First-principles data

When BaYAgSe3 [#63] is calculated with HSE06 hybrid DFT, the calculated lowest direct bandgap is 2.38 eV and the calculated fundamental gap including spin–orbit effects is 1.97 eV.

When Ga2SiTe [#122] is calculated with HSEsol, the calculated lowest direct bandgap is 1.46 eV, the calculated fundamental gap including spin–orbit effects is 1.17 eV, the density is 4.85 g/cc and the formation energy with respect to competing phases is 29 meV atom⁻¹.

We ran HSE06 hybrid DFT on ScInS2 [#194] and found that its calculated lowest direct bandgap is 2.21 eV.

When ordered Mg0.8Zn0.2O [#12] is calculated with HSE06+D3, the calculated lowest direct bandgap is 6.12 eV, the density is 4.45 g/cc and the formation energy with respect to competing phases is 14 meV atom⁻¹.

When ordered Cd0.5Zn0.5GeSb2 [#82] is calculated with HSE06 hybrid DFT, the calculated lowest direct bandgap is 0.33 eV and the calculated fundamental gap including spin–orbit effects is 0.11 eV.

When LaCuSe2 [#14] is calculated with HSE06 hybrid DFT, the calculated lowest direct bandgap is 1.72 eV and the calculated fundamental gap including spin–orbit effects is 1.65 eV.

We ran HSE06 hybrid DFT on ScInF6 [#148] and found that its calculated lowest direct bandgap is 8.37 eV and its calculated fundamental gap including spin–orbit effects is 8.36 eV.

We ran r2SCAN0 on Bi11SnF36 [#5] and found that its calculated lowest direct bandgap is 5.46 eV, its density is 8.40 g/cc and its formation energy with respect to competing phases is 42 meV atom⁻¹.

We ran HSE06 hybrid DFT on SrZnSnSe4 [#43] and found that its calculated lowest direct bandgap is 2.58 eV and its calculated fundamental gap including spin–orbit effects is 2.48 eV. Experiment gives SrZnSnSe4 (orthorhombic) a band gap of 2.14 eV.

When SrLa8MgSi6O26 [#143] is calculated with HSE06 hybrid DFT, the calculated lowest direct bandgap is 6.41 eV and the calculated fundamental gap including spin–orbit effects is 6.41 eV.

When PtSe [#131] is calculated with r2SCANh, the calculated lowest direct bandgap is 1.09 eV, the density is 10.58 g/cc and the formation energy with respect to competing phases is -25 meV atom⁻¹.

When Ca2PN3 [#64] is calculated with HSE06 hybrid DFT, the calculated lowest direct bandgap is 3.94 eV.

When Ca3VN3 [#63] is calculated with HSE06 hybrid DFT, the calculated lowest direct bandgap is 1.90 eV.

When Zn4ZrTi5O16 [Cm] is calculated with r2SCANh, the calculated lowest direct bandgap is 3.73 eV, the calculated fundamental gap including spin–orbit effects is 3.68 eV, the density is 4.88 g/cc and the formation energy with respect to competing phases is 75 meV atom⁻¹.

When cadmium fluorosulfate (CdS2O6F2) [#147] is calculated with HSE06 hybrid DFT, the calculated lowest direct bandgap is 7.39 eV.

We ran HSE06 hybrid DFT on anti-La2O3-type magnesium nitride and found that its calculated lowest direct bandgap is 2.81 eV. In the lab, Mg3N2 (anti-bixbyite, Ia-3) shows a band gap of 2.8 eV.

We ran HSE06 hybrid DFT on HoBiSe3 [#62] (remark: 4f levels left out) and found that its calculated lowest direct bandgap is 2.06 eV.

When Ba2ScO3F [#71] is calculated with HSE06 hybrid DFT, the calculated lowest direct bandgap is 4.67 eV.

When cadmium cyanamide (CdCN2) [#166] is calculated with B3LYP, the calculated lowest direct bandgap is 3.89 eV, the density is 4.60 g/cc and the formation energy with respect to competing phases is 87 meV atom⁻¹.

We ran HSE06 hybrid DFT on CdGeO3 ilmenite [R-3] and found that its calculated lowest direct bandgap is 3.54 eV, its calculated fundamental gap including spin–orbit effects is 3.37 eV, its density is 6.85 g/cc and its formation energy with respect to competing phases is 24 meV atom⁻¹. In the lab, CdGeO3 (diopside type, C2/c) shows a density of 5.7 g/cm³ (direct density measurement).

We ran HSE06 hybrid DFT on ZnNiSi2O6 [C2/c] and found that its calculated lowest direct bandgap is 5.28 eV, its density is 4.21 g/cc and its formation energy with respect to competing phases is 28 meV atom⁻¹.

When ordered AgTe0.5S1.5 [#9] is calculated with HSE06 hybrid DFT, the calculated lowest direct bandgap is 1.97 eV.

When MgCdZn2Se4 [I-4] is calculated with HSE06 hybrid DFT, the calculated lowest direct bandgap is 2.47 eV.

When cubic lanthanum oxide is calculated with HSE06 hybrid DFT, the calculated lowest direct bandgap is 5.12 eV, the calculated fundamental gap including spin–orbit effects is 4.93 eV, the density is 5.93 g/cc and the formation energy with respect to competing phases is -484 meV atom⁻¹. When it is measured, the density is 5.898 g/cm³ (cubic). When La2O3 (C-form, Ia-3) is measured, the optical gap is 5.6 eV (film, onset of strong absorption, UV absorption edge).